Computed values

We ran v2-sregTM on MoWTa₂ (110) (No. 99) (film 4.5 angstroms in thickness) and found that its work function is 4.68 eV.

We ran MACE-MPA-0 (machine-learned potential) on CuAuZr (No. 187) and found that its shear modulus (Hill average) is 45.30 GPa, its Young's modulus (Hill average) is 122.2 GPa, its elastic constant C11 is 229.9 GPa, its elastic constant C12 is 116.8 GPa, its elastic constant C13 is 90.88 GPa and its elastic constant C33 is 177.4 GPa.